{"compound": "Ni4TiZr2Sb4", "space_group": "Pm", "system": "Sb-121 Moessbauer spectrometry", "method": "r²SCAN", "mean isomer shift δ with respect to InSb [mm/s]": 1.74}
{"compound": "CuCaSb2", "space_group": "P4/nmm", "system": "Sb-121 Moessbauer spectrometry", "method": "r²SCAN", "mean isomer shift δ with respect to InSb [mm/s]": -0.47}